{"formula": "Co4AlIn2Ge", "sg": "No. 47", "xc": "PET-OMat-S (machine-learned potential)", "volume [Å³ per atom]": 13.8}
{"formula": "C2Si3Ge5", "sg": "R3m", "xc": "PET-OMAD-S (machine-learned potential)", "volume [Å³ per atom]": 17.3}